{"formula": "a single Pt adatom on bare NiSi(010), in the setting Pnma, whose b is the shortest axis", "xc": "RPBE", "remark": "the same calculation in r2SCAN+rVV10 missed its lab check on barriers; probably depends on the cell's size; the thin slab distorts; the surface is metastable, as it has a lower form", "lowest-barrier direction's hop activation energy [eV]": 0.544, "adatom migration barrier for hopping in the second most favorable direction [eV]": 2.018}
{"formula": "HfSiO4 (hafnium orthosilicate)", "sg": "No. 141", "case": "vacancy on the hafnium sublattice (V_Hf), charge 0, atom: Hf with 7 O at 1.97 to 2.23 Å, 3.7 Å from the defect", "xc": "PBEsol ΔSCF on r2SCAN geometries", "remark": "such values missed their lab check, which had only other elements; the frozen core may make Hf's shifts 10 to 20% too large", "ΔEB(Hf 4f) relative to the perfect crystal [eV]": -0.29}
{"formula": "aqueous cleavage of the Si-Si bond of Si(SiH3)(CH3)(OH)-SiH3 (a cluster model of silicon with carbon) by HF2⁻", "case": "3 added explicit waters, c(etchant) = 1 mol/L, along the associative path", "xc": "PBE0-D3(BJ)/SMD//B3LYP-D4", "remark": "this method missed its lab check", "largest free energy barrier at 25 °C measured from the reactants or any preceding minimum [kJ mol⁻¹]": 70.9, "log₁₀(k_TST/s⁻¹) per bond (25 °C, [etchant] = 1 M)": 0.4}
{"formula": "pseudomorphic W on Re(0001)", "case": "2 monolayers", "xc": "r2SCAN+rVV10", "work function Φ [eV]": 5.36, "min. distance, first deposited layer to substrate rhenium atoms [Å]": 2.80, "Bader atomic charge averaged over the first layer [e]": 0.21, "top-layer spin magnetic moment per atom (Hirshfeld, absolute value) [μB]": 0.00, "d-band center of the top layer relative to the Fermi level [eV]": 0.15}
{"formula": "gas-phase dissociative electron attachment e⁻ + CuCp → Cu⁻ + Cp", "xc": "B2GP-PLYP-D3(BJ)//ωB97X-D3(BJ)", "remark": "not checked against measurements", "minimum energy thermochemically required for the reaction at 0 K [eV]": 1.30}
{"formula": "CuAl2 (copper dialuminide)", "sg": "No. 140", "case": "single Al self-diffusion hop by the vacancy mechanism, d = 2.7 Å, Δ(x, y, z) = (-0.32, -0.32, 0) in fractional coordinates", "xc": "PBEsol + a wind-force scattering model", "remark": "the same calculation in r2SCAN missed its lab check", "electron-wind coefficient K = Z*_wind ρ for current along the jump (negative for a push along the electron flow) [micro-ohm cm]": -57}
{"formula": "a-Si3N4 slab terminated by NH2 (4.3 nm⁻²) and NH (4.3 nm⁻²)", "case": "reaction Mo(CO)6 → MoC6O6(NH2)* (in which the surface's Si-N bond parts, with what it took from the surface in brackets) at a full inhibitor layer of butyltrihydroxysilane (bound by Si(nBu)(OH)3 + NH2* → SiC4H11O3* + NH3; 3.4 per nm²), 1.16 nm² supercell, gas pressure 10 Pa", "xc": "transition-state theory on optB88-vdW//r2SCAN+rVV10", "remark": "not checked against measurements; from a constrained structure, not a true saddle; its edge-sharing tetrahedra may be unusually reactive; one patch of a glass that a learned potential made; the slab has a lower form; with estimated vibrations", "log10(k/s⁻¹) from the adsorbed state at 250 °C": -30.4}
{"formula": "RhSn2", "sg": "No. 64", "case": "r²SCAN geometry, b < c < a setting", "xc": "r2SCAN meta-GGA", "G/A (ballistic) across (111) [×10¹⁵ S/m²]": 0.374}
{"formula": "amorphous In-Ga-Zn-O (In:Ga:Zn = 4:1:1)", "case": "In atom (bonded to 5 O; 3.89 Å from the defect) at an O vacancy (charge 0; the missing O was bonded to 3 In; nearest metals In at 1.5 Å, In at 1.9 Å, In at 2.9 Å, In at 3.5 Å and In at 3.7 Å)", "xc": "HSE06 on r2SCAN geometries", "remark": "such values missed their lab check, which had only other elements; a learned potential made the glass; the structure isn't a minimum in HSE06", "C_Q(¹¹⁵In) [MHz]": -269}
{"formula": "polar orthorhombic (Pca21) Hf0.5Zr0.5O2 with Mg on 3.12% of the cation sites and compensating vacancies on 1.56% of the O sites", "case": "(111) film at +1% biaxial strain, one quasi-random Zr16Hf15MgO63 cell, uniform polarization reversal through the tetragonal structure", "xc": "r2SCAN+rVV10", "remark": "the tetragonal structure is distorted", "mean anion displacement relative to the cations [Å]": 0.519, "mean effective charge of an anion over its switching displacement [e]": -1.96}
{"formula": "gas-phase reaction MoCpEt(CO)3 → MoEt(CO)3 + Cp", "xc": "a collision-limit estimate on ωB97M(2)//PBE0-D3(BJ)", "remark": "not checked against measurements", "common logarithm of an upper bound on the high-pressure-limit rate constant in s⁻¹ at 200 °C": -25.3, "common logarithm of an upper bound on the high-pressure-limit rate constant in s⁻¹ at 300 °C": -17.2, "common logarithm of an upper bound on the high-pressure-limit rate constant in s⁻¹ at 400 °C": -11.5}
{"formula": "chlorine-terminated Si(001)-2×1 surface", "case": "reaction GeCl2(g) + Cl* → GeCl3* (insertion in a surface bond) at a surface Ge atom next to Ge, 2.36 nm² surface cell", "xc": "transition-state theory on ωB97M-V//r2SCAN+rVV10", "remark": "not checked against measurements", "log10 of the number of barrier crossings per second per free site from the gas at 1 Torr, 400 °C": -3.0, "log10 of the number of barrier crossings per second per free site from the gas at 1 Torr, 600 °C": -2.0, "log10 of the number of barrier crossings per second per free site from the gas at 1 Torr, 800 °C": -1.4, "log10 of the number of barrier crossings per second per free site from the gas at 1 Torr, 1000 °C": -0.9, "log10(k/s⁻¹) from the adsorbed state at 400 °C": 5.5, "log10(k/s⁻¹) from the adsorbed state at 600 °C": 6.9}
{"formula": "Al", "sg": "Fm-3m", "case": "in compression along [111], other stresses relaxed", "xc": "DFT (PBEsol)", "compressive true stress σ_true at 0.8% compressive strain [GPa]": 0.80, "compressive true stress σ_true at 2% compressive strain [GPa]": 2.04, "compressive true stress σ_true at 4% compressive strain [GPa]": 4.25, "compressive true stress σ_true at 6% compressive strain [GPa]": 6.69, "compressive true stress σ_true at 8% compressive strain [GPa]": 9.41, "compressive true stress σ_true at 10% compressive strain [GPa]": 11.8}
{"formula": "ZnInGaO4 (indium gallium zinc oxide)", "sg": "No. 160", "case": "tantalum on the indium site (Ta_In), ordered structure, +2 charge state, defect concentration 1×10²⁰ cm⁻³, electron-phonon scattering neglected", "xc": "PBEsol (partly with r2SCAN force constants) + T-matrix and Boltzmann transport", "remark": "the same calculation in r2SCAN missed its lab check on dopants that give free carriers; the defect's scattering is probably a little low; the real, disordered material conducts heat much less well", "average inverse relaxation time for phonon-defect scattering at 0.5 THz [ns⁻¹]": 0.025, "average inverse relaxation time for phonon-defect scattering at 1 THz [ns⁻¹]": 0.42, "average inverse relaxation time for phonon-defect scattering at 1.5 THz [ns⁻¹]": 7.4, "average inverse relaxation time for phonon-defect scattering at 2 THz [ns⁻¹]": 27, "average inverse relaxation time for phonon-defect scattering at 3 THz [ns⁻¹]": 72, "average inverse relaxation time for phonon-defect scattering at 4 THz [ns⁻¹]": 75}
{"formula": "quartz (silicon dioxide)", "sg": "No. 154", "case": "selenium on the oxygen site (Se_O)", "xc": "DD-RSH-CAM", "zero-phonon line for electron capture in charge state +1 [eV]": 6.89, "Franck-Condon shift dFC for capture of an electron by a center of charge +1 [eV]": 1.06, "avg. phonon energy (e⁻ capture at q = +1) [meV]": 91, "Huang–Rhys factor (lower bound) for electron capture in the +1 charge state": 11.7, "configuration-coordinate crossing-point barrier for electron capture by the +1 charge state [eV]": 8.00, "luminescence band maximum for radiative capture of an electron by the defect with charge +1 [eV]": 5.83}
{"formula": "hexagonal SiC (4H, P6₃mc) containing 7.6×10²⁰ P atoms/cm³ in place of 1.56% of the C atoms", "case": "r2SCAN cell dimensions of the dopant-free crystal, periodic neutral dopants, h site 4-fold coordinated by Si, local point group 3m, spin-orbit effects excluded", "xc": "r2SCAN meta-GGA", "remark": "not checked against measurements; another form is close in energy, and other methods may prefer it", "number of conduction-band electrons per donor": 1}
{"formula": "formation of the TaHF3⁺/H⁻ ion pair in electron collisions with free TaH2F3 molecules", "xc": "B2GP-PLYP-D3(BJ)//ωB97X-D3(BJ)", "remark": "not checked against measurements", "minimum energy thermochemically required for the reaction at 0 K [eV]": 9.88}
{"formula": "P42/nmc-phase Hf0.5Zr0.5O2 whose cation sites are 18.8% Gd and whose O sites are 4.69% vacant, the vacancies compensating the dopant", "case": "fully relaxed Hf13Zr13Gd6O61 supercell, one special quasi-random structure", "xc": "r2SCAN+rVV10", "remark": "the tetragonal cell is distorted, and is tetragonal only on average; nearer to cubic than to tetragonal", "effective coordination number of Gd": 7.4, "d_mean(Gd), bond length [Å]": 2.354, "effective coordination number of Hf": 6.7, "d_mean(Hf), bond length [Å]": 2.136, "effective coordination number of Zr": 6.7, "d_mean(Zr), bond length [Å]": 2.157}
{"formula": "gaseous SiBrI2⁺", "case": "singlet, cation of: bromodiiodosilyl radical", "xc": "ωB97X-D3(BJ)", "net Hirshfeld charge on the Si atom [e]": 0.38, "net Hirshfeld charge on the Br atom [e]": 0.14, "Hirshfeld charge on each I atom [e]": 0.24}
{"formula": "reaction Pt(CO)2(OH2)(g) + e⁻ → Pt(CO)2⁻(g) + H2O⁺(g) + e⁻", "xc": "B2GP-PLYP-D3(BJ)//ωB97X-D3(BJ)", "remark": "not checked against measurements", "minimum energy thermochemically required for the reaction at 0 K [eV]": 11.72}
{"formula": "amorphous In-Ga-Zn oxide (In:Ga:Zn = 1:3:2)", "case": "Zn atom (bonded to 4 O; 3.44 Å from the defect) at an O vacancy holding one H (charge +1; as H on metal; the missing O was bonded to 3 Ga and 1 Zn; nearest metals Ga at 1.8 Å, Ga at 2.2 Å, Ga at 2.3 Å, Zn at 2.3 Å and Ga at 2.9 Å)", "xc": "r2SCAN meta-GGA", "remark": "not checked against measurements; a learned potential made the glass; without the cell's charged background, about 0.2 eV higher per unit of positive charge; with the core hole its sign may differ", "Zn 1s BE shift (initial state only) vs. mean Zn BE of the defect-free film [eV]": 0.46, "ΔEB(Zn 1s, initial state) with respect to the same site in the defect-free cell [eV]": 0.08}
{"formula": "initially bare α-Al2O3(0001), after adsorbing 15.3 HCl per nm²", "case": "1.37 nm² cell", "xc": "r2SCAN+rVV10", "remark": "a rebuilt layer, which a real surface needn't reach", "average Bader charge on added Cl atoms coordinated to 1 Al [e]": -0.81, "average Cl-Al distance for added Cl with 1 bonded Al neighbors [Å]": 2.132}
{"formula": "clean Cu(111)", "case": "Cl atom (bonded to Sb) of intact adsorbed SbCl3, adsorbate coverage of 1.14 per nm²", "xc": "r2SCAN on r2SCAN+rVV10 geometries", "remark": "at best metastable, as a reacted form is lower; a charge-transfer final state, so the main line may lie higher", "Cl Bader charge (core-hole state, incl. hole charge) [e]": 0.01, "Bader electron gain ΔN of the adsorbate in response to core ionization (overestimates the transferred charge)": 0.82}
{"formula": "gallium zinc oxide (amorphous, 5 Ga per 1 Zn)", "case": "O atom (bonded to 2 Ga and 1 Zn; 3.02 Å from the defect) at interstitial H (charge -1; as a hydroxyl; nearest metals Ga at 2.6 Å, Zn at 2.7 Å, Ga at 3.1 Å, Ga at 3.2 Å and Ga at 3.3 Å)", "xc": "HSE06 on r2SCAN geometries", "remark": "such values missed their lab check; a learned potential made the glass; metals trap two of the electrons, and in HSE06 such forms are almost never as stable as charge +1; includes a lasting rearrangement of the glass", "¹⁷O QCC (C_Q) [MHz]": 4.62}